Computed values

interstitial O near the interface of amorphous Al2O3 on amorphous InGa3Zn2O8, 5.8 Å into the amorphous InGa3Zn2O8 from interface 1, bonded to 1 O at charge +2, bonded to 1 Ga + 2 In + 1 Zn at charge -2 by HSE06 (remark: one site in one model; the defect moves or rebonds away from this site) → total spin magnetization in charge state 0 0.00 μB, shortest bond length of the O atom, to Ga, charge state 0 1.889 Å, q_IAO(O), charge state 0 -0.92 e
interstitial H near the interface of amorphous Al2O3 on amorphous SiO2, 2.6 Å into the amorphous Al2O3 from interface 1, bonded to 1 O at charge +1, bonded to 2 Al at charge -1 by HSE06 (remark: one site in one model; its depth differs with its charge) → total spin magnetization in charge state -1 0.00 μB, shortest bond length of the H atom, to Al, charge state -1 1.666 Å, q_IAO(H), charge state -1 -0.25 e
single titanium adatom on a free-standing 2H-WS₂ monolayer compressed biaxially by 2% by HSE06 (remark: the same atoms are lower as another defect; such sites, shapes and spins missed their lab check) → total spin moment, charge state +2 2 μB, separation between the Ti atom and its closest neighbour, S, for q = +2 2.42 Å, perpendicular height of the Ti atom above the sheet's outermost atomic plane for q = +2 1.58 Å, net atomic charge of Ti from Bader analysis, charge state +2 1.44 e, total spin moment, charge state +1 3 μB, separation between the Ti atom and its closest neighbour, S, for q = +1 2.49 Å
an As vacancy near the interface of Al2O3 on Ga-terminated GaAs(001), 7.6 Å into the GaAs from interface 1, the upper cation-terminated (001) face of GaAs against Al2O3, at a site bonded to 4 Ga by HSE06 (remark: one site in one model; the defect moves or rebonds away from this site) → total spin magnetization in charge state -3 0.00 μB, d_min(Ga–Ga) across the vacancy, q = -3 2.41 Å
an O vacancy with added 2 H near the interface of Si4O5N2 on Si(001), 0.6 Å into the Si from interface 2 by HSE06 (remark: one site in one model) → total spin magnetization in charge state +2 0.00 μB
V_O with 2 added F near the m-HfO₂(001)/a-SiO₂ interface, 2.5 Å from interface 1 in m-HfO₂ by HSE06 (remark: one site in one model) → total spin magnetization in charge state 0 0.00 μB
P on Si's site with added H near the interface of HfO2/SiO2 on Si(001), top interface SiO₂/Si(001), no. 1, 3.1 Å on the Si side by HSE06 (remark: one site in one model) → total spin magnetization in charge state +1 1 μB, highest Hirshfeld atomic spin density, on P, q = +1 0.31 μB
extra O atom at an interstitial site near the amorphous HfO₂/amorphous In₂O₃ interface, within the a-In₂O₃ film, 1.0 Å away from interface no. 1, (1 Hf, 2 In)-coordinated at net charge +2, (2 Hf, 2 In)-coordinated at net charge -2 by HSE06 (remark: one site in one model; the defect moves or rebonds away from this site) → total spin magnetization in charge state 0 0.00 μB, shortest bond length of the O atom, to Hf, charge state 0 2.004 Å, q_IAO(O), charge state 0 -0.80 e
interstitial H near the interface of Al2SiO5 on GaN(0001), 2.8 Å into the amorphous Al2SiO5 from interface 2, the N face, (000-1), of GaN against Al2SiO5, bonded to 1 O at charge +1, bonded to 1 Al at charge -1 by HSE06 (remark: one site in one model; its depth differs with its charge) → total spin magnetization in charge state +1 0.00 μB, shortest bond length of the H atom, to O, charge state +1 0.987 Å, q_IAO(H), charge state +1 0.37 e
complex of one oxygen vacancy and 2 hydrogen atoms near the interface of orthorhombic-phase Hf₀.₅Zr₀.₅O₂(100) on amorphous Al₂O₃, 0.0 Å from interface 1 on the amorphous Al₂O₃ side by HSE06 (remark: one site in one model; the passivant doesn't stay bonded at the defect; its depth differs with its charge) → total spin magnetization in charge state +4 0.00 μB
missing In atom near the interface of an Al₂O₃ film on In₀.₅Ga₀.₅As(110), 7.0 Å deep in In₀.₅Ga₀.₅As at the lower interface 2, In₀.₅Ga₀.₅As(110)/Al₂O₃, 4 As neighbours by HSE06 (remark: one site in one model) → total spin magnetization in charge state -3 0.00 μB, d_min(As–As) across the vacancy, q = -3 3.47 Å
carbon interstitial (C_i) in the vicinity of the Al₂O₃–4H-SiC(0001) interface, 5.4 Å into 4H-SiC from interface 2, C face (000-1) of 4H-SiC against Al₂O₃, bonded to 1 C + 2 Si at charge +2 and to 4 Si at charge -2 by HSE06 (remark: one site in one model; its depth differs with its charge) → total spin magnetization in charge state -1 1 μB, d_min of the C atom (bond to C, q = -1) 1.415 Å, q_IAO(C), charge state -1 -0.87 e, highest Hirshfeld atomic spin density, on C, q = -1 0.43 μB